DFT results

compound & system & theory & remark & quadrupole coupling constant C_Q of ¹¹⁵In [MHz] & quadrupole asymmetry parameter η \\
\hline
amorphous indium-zinc oxide (2:1 In:Zn) & In atom (bonded to 4 O; to 5 O without the defect; 2.56 Å from the defect) at an O vacancy (charge +2; the missing O was bonded to 3 In and 1 Zn; nearest metals In at 2.0 Å, Zn at 2.4 Å, In at 2.5 Å, In at 2.6 Å and Zn at 3.2 Å) & r2SCAN meta-GGA & such values missed their lab check, which had only other elements; a learned potential made the glass & 246 & 0.81 \\
amorphous In-Zn oxide (In:Zn = 5:1) & In atom (bonded to 5 O; to 6 O without the defect; 3.92 Å from the defect) at an O vacancy holding one H (charge -1; as H on metal; the missing O was bonded to 4 In; nearest metals In at 1.9 Å, In at 2.0 Å, In at 2.3 Å, In at 2.9 Å and Zn at 3.7 Å) & r2SCAN meta-GGA & such values missed their lab check, which had only other elements; a learned potential made the glass; it may ionize in a larger cell; metals trap two of the electrons, and in HSE06 such forms are almost never as stable as charge +1 & -286 & 0.84 \\